{"compound": "reaction AlH3(N(CH3)3)* → AlH2(N(CH3)3)* + H* on Al-terminated Al3Ti(110) precovered with 3.6 N(CH3)2 per nm²", "system": "1.4 nm² cell", "method": "RPBE//rev-vdW-DF2", "remark": "the layer rearranges into a higher form than its reference, and a lower one may exist; it binds differently on the clean surface", "difference in gas-referenced transition-state energy between the covered and clean surfaces (covered − clean) [eV]": 1.65}
{"compound": "F-modified TiN(100) (N → 3 F, 1.4 per nm²), initially bare", "system": "recoil ejection of TiF2 from the surface, kick along the outward normal to the group TiF2 as a whole with ligands that it shared with its neighbours, which has 4 Ti-N and 4 F-Ti bonds to the surface and whose Ti lies 1.79 Å below the highest atom, 0.71 nm² cell at 0 K", "method": "r2SCAN+rVV10 on r2SCAN geometries", "remark": "not checked against measurements", "unrelaxed binding energy of TiF2 (cost of removal as a neutral unit, all atoms fixed) [eV]": 9.56}
{"compound": "fifth transition state in the aqueous cleavage of the Si-O bond of SiF3-OSi(OH)3 (a cluster model of SiO2) by F⁻", "system": "6 further explicit waters, etchant at 1 mol/L, associative path; at this point: Si-O breaks", "method": "B3LYP-D4/C-PCM", "length of the Si–O bond to the leaving group [Å]": 2.490, "imaginary frequency magnitude [cm⁻¹]": 66}
{"compound": "hexagonal boron nitride", "system": "N_B-Al_B complex, at the measured lattice, charge +1, spin 1/2, about C1 symmetry", "method": "PBEsol on HSE06 geometries", "total net spin on aluminum atoms [electrons]": 0.02, "total net spin on boron atoms [electrons]": 0.13, "total net spin on nitrogen atoms [electrons]": 0.85}
{"compound": "short-circuited Mo(110)/Pca2_1-ZrO2(001)/Mo(110) heterostructure", "system": "8 cation planes thick, bcc Mo strained to fit the film, abrupt single-domain model, polarization counted from cubic fluorite, with 1/2 O added and 1/2 H added for each outermost cation at its top interface", "method": "PBEsol with a finer k-mesh on r2SCAN+rVV10 geometries", "remark": "not checked against measurements", "Eup − E_down per unit area [J/m2]": -0.14}
{"compound": "amorphous gallium zinc oxide with an atomic Ga:Zn ratio of 2:1", "system": "Ga atom (bonded to 4 O at 1.78 to 1.90 Å) (the lower in coupling of 2 such), defect-free, quenched sample 7", "method": "r²SCAN", "remark": "such values missed their lab check; a learned potential made the glass", "NQCC C_Q for Ga-71 [MHz]": -18.7, "quadrupole asymmetry parameter η": 0.73}
{"compound": "cubic zinc-blende GaN with 8.33% of the cations substituted by Be and 8.33% by Sn", "system": "stress-free, one quasi-random Ga40Be4Sn4N48 cell", "method": "HSE06 on r2SCAN+rVV10 geometries", "remark": "not checked against measurements", "energy relative to the wurtzite phase [meV per formula unit]": 0.7}
{"compound": "the transition state for diffusion of O into the Pd(111) surface", "system": "the most weakly bound atom of an adsorbed layer of 15.1 O atoms/nm² (9 per cell), with the others left on the surface, between its most stable site on the surface and that up to 2.15 Å deep", "method": "rev-vdW-DF2", "remark": "the highest saddle may be that of a move along the surface; rough, as the saddle is mainly a motion of other atoms; the saddle leads to a state with a displaced host atom", "lower of the two O vibrational frequencies perpendicular to the path (host atoms fixed) [cm⁻¹]": 394, "O vibrational frequency (higher of two transverse modes, frozen lattice) [cm⁻¹]": 462}
{"compound": "ZrSSe (S-Zr-Se from the bottom) on PtSe2 bilayer in AbC AbC stacking", "system": "sites lettered from the bottom, anions in capitals, strained to a common lattice", "method": "HSE06 on r2SCAN+rVV10 geometries", "remark": "not checked against measurements", "theoretical band-gap energy [eV]": 1.07}
{"compound": "Zn2SnO4", "space_group": "P4122", "system": "W on Sn's site", "method": "HSE", "nearest-neighbour distance dNN of W (neighbour: O), charge +2 [Å]": 1.82, "W off-site displacement, q = +2 [Å]": 0.10, "nearest-neighbour distance dNN of W (neighbour: O), charge +1 [Å]": 1.84, "W off-site displacement, q = +1 [Å]": 0.06}
{"compound": "a shorted capacitor of polar (Pca21) Hf0.5Zr0.5O2 (001) between Ti-ended TiN(111) electrodes", "system": "8 cation planes thick, ordered alloy, rock-salt TiN strained to fit the film, abrupt single-domain model, polarization counted from cubic fluorite, with La in place of all the outermost cations and 1/2 O removed for each outermost cation at its top interface", "method": "RPBE on r2SCAN+rVV10 geometries", "remark": "not checked against measurements; sensitive to spin", "ΔΦBn (mean of top and bottom interfaces, up minus down polarization) [eV]": -0.13}
{"compound": "(101) face of alpha-cristobalite SiO2 carrying 4.9 hydroxyls per square nanometre as single silanols", "system": "surface O atom (bonded to Si, and to Hf of the adsorbate; 0.4 Å below the adsorbate-free surface's top heavy atom) beside the adsorbed product of the step O-Hf(NEtMe)3* + O → O-HfO(NEtMe)2* + NEtMe (earlier: Hf(NEtMe)4 binds at O-H and loses NEtMe as HNEtMe), coverage 0.61 per nm²", "method": "HSE06 ΔSCF on r2SCAN+rVV10 geometries", "remark": "its lab check passed, but had no case like this; the product may have lower forms", "EB(O 1s) (adsorbate-free surface E_vac = 0, calibrated to one experimental line) [eV]": 536.58, "O 1s BE shift from the substrate signal [eV]": -1.37}